Simulation summary

With r2SCAN+rVV10, we obtain for ordered Mg0.75Hg0.25BeTe2 [P-4] a static dielectric constant for point-charge screening of 9.5.
Calculations on Na3AlTe3 [Pnma] with r2SCAN+rVV10 yield a static dielectric constant for point-charge screening of 9.9.
Calculations on Mg3Se2S [Immm] with r2SCAN+rVV10 yield a static dielectric constant for point-charge screening of 16.2.
Calculations on YInSe2 [R-3m] with r2SCAN+rVV10 yield a static dielectric constant for point-charge screening of 29.1.